Simulation summary

compound	space group	system	method	result
orthorhombic CaMg$_2$Ti$_2$O$_7$	Imm2, no. 44	-	HSE	computed band gap 3.95 eV
monoclinic Tl$_3$Pu$_2$Br$_8$	C2/m, no. 12	-	r2SCAN+U	unscreened plasma frequency 0.40 eV; √⟨v_F²⟩ 0.81 ×10⁵ m/s; product of resistivity and mean free path 261 ×10⁻¹⁶ Ω m²; min. plasma freq. 0.02 eV; largest intraband plasma frequency 0.69 eV; resistivity × MFP along the best axis 89.4 ×10⁻¹⁶ Ω m²
Sr2Pt6SiP	R-3m	-	r²SCAN	N(E$_F$) including spin-orbit coupling 0.37 per eV per atom
monoclinic K$_2$CeU$_2$S$_6$	C2/m, no. 12	-	r2SCAN+rVV10	cell volume per atom 29.4 Å3/atom
Ti(SO4)2·2H2O	P21/c	-	r2SCAN+rVV10	mean Bader effective charge Q$_B$ of Ti 2.45 e; mean Bader effective charge Q$_B$ of H 0.68 e; mean Bader effective charge Q$_B$ of S 4.09 e; mean Bader effective charge Q$_B$ of O -1.33 e
tetragonal La$_2$NiIrGa	P4/nmm, no. 129	-	r²SCAN	Ga NQCC (absolute value) 15.1 MHz; maximum gallium nuclear quadrupole resonance (NQR) frequency 7.55 MHz
YFeIrGe2	I-4m2	193Ir Mössbauer spectrum	r²SCAN	chemical isomer shift of Ir relative to iridium metal -0.30 mm/s
monoclinic K$_3$Cd$_2$SbO$_6$	C2/m, no. 12	-	r²SCAN	a-axis electron effective mass 0.32 m_e; conduction-band effective mass along b 0.32 m_e; out-of-plane (⊥ ab) electron effective mass m* 0.44 m_e